DD-PBE0 on HSE06 geometries run on baddeleyite-type HfO2, Tc on Hf's site, charge +1, spin 1, about C1 symmetry, nucleus: Hf with 7 O at 2.03 to 2.24 Å, 3.41 Å from the atom with the most spin (remark: hardly checked against measurements for such a metal; the isotropic part lacks core polarization) finished: ¹⁷⁷Hf Fermi contact hyperfine interaction = 8.71 MHz, dipolar ¹⁷⁷Hf hyperfine coupling constant T (A∥ = a_iso + 2T) = 0.63 MHz